r2SCAN meta-GGA gives the (110) facet of Cu2HgSiSe2Te2 in Fmm2 (5.9 Å slab) an ionization energy of 5.30 eV. HSE06 hybrid DFT gives the (001) facet of Ca3InN3 in Cmcm (10.0 Å slab) an ionization energy of 3.98 eV. HISS predicts that the (001) facet of orthorhombic antiperovskite Ba3SiO (11.1 Å slab) has an ionization energy of 1.76 eV. DFT (PBEsol) gives Sr on the Ca site (Sr_Ca) in a sheet of calcium hydride iodide (CaHI) (25% Sr substitution) an ionization energy of 6.51 eV. MVS gives a slab cut parallel to the (001) plane of PbF3 (≈9 Å thick, F → Cl substitution at the outermost F sites) an ionization energy of 8.05 eV. sX-LDA gives the (110) facet of Rb2PdCl3I in Amm2 (8.2 Å slab) an ionization energy of 6.24 eV. TASK predicts that the (11-20) surface of SrCaZn2Sn2 in P3m1 (9.3 Å film) has an ionization energy of 2.94 eV. HSE06 hybrid DFT predicts that the (10-10) facet of Ga6P5As in P31m (11.6 Å slab) has an ionization energy of 5.77 eV. DFT (PBEsol) predicts that the (10-10) facet of Sr2CdO3 in P-3m1 (6.1 Å slab) (remark: doubtful: the cells may differ in a second way, such as a distortion that only some of them made, so their differences needn't come from the stated change) has an ionization energy of 4.53 eV. HSEsol predicts that the neutral Cd vacancy (V_Cd) in a sheet of CdMn2Br6 (36-atom supercell) has an ionization energy of 7.05 eV. DFT (PBEsol) gives the (100) facet of yttrium tantalate (YTaO4) in Pmn2_1 (7.1 Å slab) an ionization energy of 5.72 eV. r²SCAN+rVV10 gives a 2D sheet of cobalt(II) hexafluoroantimonate (CoSb2F12) in P-1 (2 layers thick) an ionization energy of 8.35 eV. DFT-LDA predicts that the (11-20) surface of InAlSbAs in P3m1 (17.3 Å film) has an ionization energy of 5.01 eV. vdW-DF3-opt2 gives the (100) facet of cadmium oxide (CdO) in I4/m (9.0 Å slab) an ionization energy of 5.29 eV. r2SCAN meta-GGA gives the (10-11) facet of indium(III) telluride (In2Te3) in R-3c (9.2 Å slab) an ionization energy of 5.61 eV. DFT (PBEsol) predicts that the (010) facet of CuCdAlTe3 in Cm (6.5 Å slab) has an ionization energy of 4.94 eV. r2SCAN meta-GGA predicts that the (100) surface of RbAuSeS2 in C2/c (9.1 Å film) (remark: doubtful: the cells may differ in a second way, such as a distortion that only some of them made, so their differences needn't come from the stated change) has an ionization energy of 4.91 eV. HSE06 hybrid DFT predicts that the (11-20) facet of ScSH in P-6m2 (8.7 Å slab) has an ionization energy of 5.72 eV. r²SCAN+D3(BJ) predicts that a 2D sheet of Bi4Sb2Se4Te5 in Cm (2 layers thick) (remark: doubtful) has an ionization energy of 5.24 eV. DFT-LDA predicts that a sheet of Ge6SnTe8 in R-3 (2 layers) has an ionization energy of 5.24 eV. HSE06 hybrid DFT predicts that the (100) facet of YInSe3 in P2_1/m (7.0 Å slab) has an ionization energy of 6.22 eV. r2SCAN meta-GGA predicts that the (010) facet of BaAg2HfSe4 in I222 (11.4 Å slab) has an ionization energy of 5.73 eV. r2SCAN meta-GGA predicts that the (101) surface of K2MnCl4Br2 in I4/mmm (17.0 Å film) has an ionization energy of 6.67 eV. LAK predicts that the (10-10) surface of KRhSe2 in P-3m1 (6.6 Å film) has an ionization energy of 4.63 eV.